Computed values

α-quartz SiO2, fluorine–hydrogen defect pair (F(O)–H(i)), lowest formation energy configuration for each q | HSE (remark: the pair may not be bound; energies and stresses disagree on it; not checked against measurements) | ΔV_rel (q = -2, EF = EV): 15.4 Å^3 | ΔV_rel (q = -2, EF = EC): -18.2 Å^3
fluorinated monoclinic HfO2(-111) surface with 18.3 F atoms per nm², one impact of a neutral 25 eV Ar atom, incident along the normal, aimed at a point 0.1 Å from the highest Hf atom, on a line that passes 0.54 Å from F 1.8 Å above the top and 0.10 Å from Hf at the top, slab at 0 K | r²SCAN molecular dynamics (remark: one trajectory, not a mean) | maximum E_recoil over all F atoms of the slab: 13.78 eV
w-GaN:Sc with Sc at 50% of cation sites, (0001)-oriented film at +2% epitaxial strain, biaxial, one Ga24Sc24N48 special quasirandom structure, uniform switching through the hexagonal layered (h-BN-type) phase | r²SCAN+rVV10 (remark: not checked against measurements) | ΔEsw (switching barrier): 90.0 meV per formula unit | ΔE between final and initial polarization states, E_final − E_initial, with dopants kept on their original sites: 2.2 meV per formula unit
clean (110) surface of RuAl, I atom (bonded to Ti, and to Ru of the surface) of intact adsorbed TiI4, adsorbate coverage of 1.00 per nm² | r²SCAN on r²SCAN+rVV10 geometries (remark: partly dissociated, with a bond stretched by over 18%; at best metastable, as a reacted form is lower) | Bader charge on I in the ground state: -0.44 e | net Bader charge of the core-ionized iodine atom, core-hole charge included: -0.02 e | increase in the adsorbate's Bader electron population with the core hole (an overestimate of the charge transfer): 0.76
CsCl-type RuSi(110) surface with an annealed, randomly deposited O coverage of 8.3 nm⁻², sample-averaged (N = 2), 96 Å² surface area per cell | r²SCAN + Boltzmann transport (remark: this method missed its lab check on pure metals; a wider cell would probably scatter more) | degree of diffuse electron scattering, 1 - p (0 when purely specular): 0.555 | resistivity size-effect coefficient per surface, Δρ × t, thick-film limit, average over current directions: 18.20 μΩ cm nm | Δρ·d per surface, thick-film limit, I ∥ [001]: 15.01 μΩ cm nm | Δρ·d per surface, thick-film limit, I ∥ [1-10]: 21.51 μΩ cm nm
bare Cu(111), reaction Mo(cht)(CO)3 → C10H7MoO3* + H* (by C-H scission; Mo(cht)(CO)3 = tricarbonyl(cycloheptatriene)molybdenum), 0.88 nm² cell | RPBE//r²SCAN+rVV10 (remark: not checked against measurements) | final-state energy with products adsorbed, relative to reactants at infinite separation: 1.88 eV
O⁻ production by DEA to gas-phase POCl3 with PCl3 as the neutral fragment | ωB97M-V//ωB97X-D3(BJ) (remark: not checked against measurements) | thermodynamic threshold energy at 0 K: 3.70 eV
Ni12P5 (space group I4/m), relaxed using the r2SCAN functional | PBEsol + Boltzmann transport with a constant mean free path (remark: the same calculation in r2SCAN missed its lab check) | low-field Hall coefficient R0 for H ∥ a at T = 295 K: -0.043 ×10⁻¹⁰ m³/C | low-field ordinary Hall coefficient RH at 295 K for B ∥ c: -0.104 ×10⁻¹⁰ m³/C | direction-averaged ordinary low-field Hall coefficient RH at 295 K (negative for electrons): -0.063 ×10⁻¹⁰ m³/C
w-ZnO:Mg with Mg at 50% of cation sites, (0001) epitaxial film, -1% biaxial strain, alloy modeled by one Zn24Mg24O48 SQS | HSE06 on r²SCAN+rVV10 geometries (remark: this method missed its lab check) | calculated bandgap (counting any defect levels): 3.72 eV
amorphous InGaZnO4 of low density (4.75 g/cm³), O atom (bonded to 1 In and 2 Ga at 1.81 to 2.05 Å), defect-free, quenched sample 1 | LAK on r²SCAN geometries (remark: such values missed their lab check; a learned potential made the glass) | ¹⁷O quadrupolar coupling constant C_Q: 4.08 MHz
reaction Rh(cod)(Cp)* → Rh(cyclo[CCHCHCHCH])(cod)* + H* on Rh(111) precovered with 3.8 NH per nm², 1.57 nm² cell, cod: 1,5-cyclooctadiene | rev-vdW-DF2 (remark: this method missed its lab check on clean surfaces' barriers; it binds differently on the clean surface) | change in apparent activation energy relative to the clean surface, both measured from the gas phase: 0.30 eV
gaseous Ni(CO)3(NCMe), name: (acetonitrile)tricarbonylnickel | PBE0-D3(BJ)//ωB97X-D3(BJ) (remark: not checked against measurements; the double hybrid and the other functionals disagree) | ionisation energy (vertical): 7.25 eV | first adiabatic ionization energy: 6.78 eV | adiabatic electron affinity (anion is a weakly bound complex of fragments): 1.05 eV
clean molybdenum (110) surface, bis(tert-butylimido)bis(dimethylamido)molybdenum adsorbed on a full inhibitor layer of acetic acid (bound by AcOH → C2H3O* + O* + ½ H2; 3.9 per nm²), 1.54 nm² periodic slab model | transition-state theory on optB88-vdW//r²SCAN+rVV10 (remark: not checked against measurements; with estimated vibrations) | activation energy of non-dissociative desorption at 250 °C (Arrhenius): 1.10 eV | base-10 logarithm of the rate constant for desorption of the intact molecule in s⁻¹ at 150 °C: 6.6 | base-10 logarithm of the rate constant for desorption of the intact molecule in s⁻¹ at 250 °C: 9.1 | base-10 logarithm of the rate constant for desorption of the intact molecule in s⁻¹ at 350 °C: 10.8
OH⁻ loss from TiCl(OH)3⁻ to form TiCl(OH)2 in the gas phase | ωB97M-V//ωB97X-D3(BJ) (remark: not checked against measurements) | fragmentation energy at 0 K: 3.85 eV
a free-standing (010) film of 6 cation layers cut from monoclinic (P21/c) ZrO2, with 3 H2O taken up on each face per 27 Å² cell | PBEsol on r²SCAN+rVV10 geometries (remark: not checked against measurements; some molecules are loosely bound and turn easily; sensitive to the arrangement of H) | abs(E_vac(top face) − E_vac(bottom face)): 0.02 eV
F-43m 3C-SiC with 1.56% Sn occupancy of the Si site (7.6×10²⁰ cm⁻³), periodic charge-neutral doping, pristine r2SCAN lattice constants, SOC not included | LAK on r²SCAN geometries (remark: not checked against measurements) | calculated energy gap of the pure host crystal: 2.134 eV | calculated lowest unoccupied minus highest occupied band energy in the doped supercell over the k-point set: 2.117 eV
Ru (space group P6_3/mmc), atomic C_ads on the (0001) face, (01-19) vicinal slab, no reconstruction, alternating A/B steps, avg. terrace width 10.5 Å, coverage: 1 C per 8.1 Å of step, site: hcp at B step (close-packed, triangular microfacet), C-Ru bonds: 1 edge + 2 terrace | r²SCAN+rVV10 on rescaled PBEsol geometries (remark: not checked against measurements) | energy relative to the most stable terrace site: 0.28 eV
silicon-rich amorphous SiN:H network in which H makes up 13% of the atoms (Si52N56H16 cell), reaction Si-N + H2O → Si-OH + H-N of one molecule with one Si-N bond, at one 1.75 Å bond picked for a low transition state, with the attacked Si bonded to 3 N and 1 Si, and the leaving N to 1 H and 2 Si at angles of 109° and 123° to the bond, at the transition state | r²SCAN+rVV10 (remark: the glass is a bond-switching model; the attacked bond doesn't fully break) | net charge on the attacked Si by Bader partitioning: 2.69 e | leaving N Bader charge: -1.86 e | Bader charge on the O atom of the molecule: -1.35 e | Bader effective charge of the H atom that undergoes transfer: 0.59 e
gas-phase ion-pair formation e⁻ + SiH2(iPr) → SiH(iPr)⁺ + H⁻ + e⁻ | ωB97M-V//ωB97X-D3(BJ) (remark: not checked against measurements) | thermodynamic threshold energy at 0 K: 9.88 eV
gas-phase ligand-exchange intermediate (reactants Al(CH3)2Cl + BH3, products AlH(CH3)Cl + BH2CH3), singlet state, old and new bonds both present | r²SCAN-D4//ωB97X-D3(BJ) (remark: not checked against measurements) | H(298 K) − ΣH(free reactants, 298 K): -137.1 kJ/mol
monoclinic Ga2O3, sulfur–hydrogen defect pair (S(O)–H(i)), charge +1, on the O site with 3 Ga at 1.84 to 1.94 Å, atom: O with 1 H at 0.98 Å and 3 Ga at 1.96 to 2.17 Å, 1.0 Å from the defect | HSE06 ΔSCF on r²SCAN geometries (remark: such values missed their lab check) | O 1s binding energy shift with respect to the corresponding site in the pristine bulk: 2.45 eV | O 1s core-level binding energy shift relative to the average over O sites in the perfect crystal: 2.22 eV
fluorinated silicate glass (SiOF) containing 7 at.% F (Si36F8O68 cell), reaction Si-F + H2 → Si-H + HF of one molecule with one Si-F bond, local environment of one 1.58 Å bond selected for low product-state energy: target Si linked to 1 F and 3 O, outgoing F to 1 Si | r²SCAN+rVV10 (remark: this method missed its lab check on reaction energies; the glass is a bond-switching model) | reaction energy ΔE (from the isolated molecule and bare glass, byproduct released as gas, negative if favorable): 1.44 eV
Ta(CH3O)5 adsorbed on Al-terminated Al3Ta(110) | rev-vdW-DF2 (remark: this method missed its lab check; some starts fell apart, so it may be short-lived) | binding energy to the surface (negative if bound): -3.40 eV | formation energy ΔEf with respect to solid tantalum and gaseous CH4, H2O and H2: -1.39 eV
Si + Hg system (two neutral atoms in free space), lowest electronic state found, interaction energy divided by the bare nuclear Coulomb repulsion | scalar-relativistic r²SCAN (remark: not checked against measurements) | ratio of the interatomic potential to the unscreened nuclear Coulomb repulsion at 0.25 Å: 0.162 | ratio of the interatomic potential to the unscreened nuclear Coulomb repulsion at 0.3 Å: 0.124 | ratio of the interatomic potential to the unscreened nuclear Coulomb repulsion at 0.35 Å: 0.0978 | ratio of the interatomic potential to the unscreened nuclear Coulomb repulsion at 0.4 Å: 0.0779 | ratio of the interatomic potential to the unscreened nuclear Coulomb repulsion at 0.45 Å: 0.0624 | ratio of the interatomic potential to the unscreened nuclear Coulomb repulsion at 0.5 Å: 0.0503
gas-phase dissociative ionization e⁻ + BMe3(NH3) → BMe3⁺ + NH3 + 2 e⁻ | r²SCAN-D4//ωB97X-D3(BJ) (remark: not checked against measurements) | thermodynamic threshold energy at 0 K: 9.99 eV
bare Ge(111)-(2×2) surface with adatoms, reaction Si2H6(g) → SiH3* + SiH3* (dissociative adsorption; SiH3 goes to the Ge adatom and SiH3 to the Ge rest atom) at an adatom and the nearest rest atom (bare Ge and bare Ge), 1.66 nm² simulation cell | HSE06-D3(BJ)//r²SCAN+rVV10 (remark: r2SCAN+rVV10 missed its lab check on barriers) | forward reaction barrier from the adsorbed state: 0.84 eV | ETS − E(separated reactants): 0.31 eV | reverse activation energy: 1.86 eV | overall energy barrier (largest rise from any state to a later one): 0.84 eV
sinoite (Si2N2O), nitrogen–oxygen defect pair (N(O)–O(N)), charge 0, C1 symmetry, local vibrational mode: the highest of 2, an asymmetric Si-N-Si stretch | r²SCAN (remark: its lab check passed, but had no case like this) | harmonic vibrational wavenumber: 1356 1/cm | harmonic LVM frequency (defect nitrogen as ¹⁵N instead of ¹⁴N): 1322 1/cm | harmonic wavenumber for ²⁸Si → ³⁰Si substitution at a site 1.59 Å from the N atom of the defect: 1350 1/cm
a shorted capacitor of polar (Pca21) ZrO2 (001) between Mo(110) electrodes, 6 cation planes thick, bcc Mo strained to fit the film, abrupt single-domain model, polarization counted from cubic fluorite | r²SCAN+rVV10 (remark: not checked against measurements; the film is so thin that its interfaces distort its middle) | zero-field surface-normal polarization of the local structure at mid-thickness (cubic fluorite taken as P = 0): 52.6 μC cm⁻² | displacement field D in the middle of the film: 52.2 μC cm⁻² | strain normal to the interface at the film's mid-thickness, taking bulk with the same in-plane lattice as zero: -0.2 %
extra Al atom in borophosphosilicate glass at a 3:2:14 ratio of B to P to Si, q = +3, midgap Fermi level, mean over the most stable site in each supercell | PBEsol on r²SCAN geometries (remark: not checked against measurements; the glass is a bond-switching model) | heat of solution relative to bulk Al: 2.59 eV | solution energy (atomic Al reference): -1.22 eV
monoclinic ZrO2(010) between TiN(001) electrodes with 5.5 more O per nm², Ti atom (bonded to 6 N at 2.11 to 2.17 Å; 4.3 Å into the electrode from the electrode's outer plane) in a stack | r²SCAN ΔSCF (remark: atoms' shifts narrowly missed their lab check; one small model of the interface) | Ti 2p3/2 BE (vs. EF, calibrated to one measured line): 455.04 eV | shift in Ti 2p binding energy from its average over the electrode's interior titanium atoms: 0.00 eV
wurtzite CdSe, ruthenium interstitial defect (Ru(i)) | r²SCAN+rVV10 with HSE06 band edges (remark: a lower state may be missing; spin-orbit coupling matters here, and is left out; less sure for a partly filled d or f shell) | (+/2+) defect level above the top of the valence band: 0.88 eV | (+/2+) defect level below the bottom of the conduction band: 0.70 eV | (0/+) defect level above the top of the valence band: 1.40 eV | (0/+) defect level below the bottom of the conduction band: 0.19 eV
HfO2 on Si(001) with a nitrided SiO2 interfacial layer, mean line of the regular O atoms inside the amorphous SiO2 on the channel's upper face in a stack | HSE06 ΔSCF (remark: one small model of the interface) | O 1s binding energy relative to the Si valence band maximum, calibrated to one experimental peak: 531.75 eV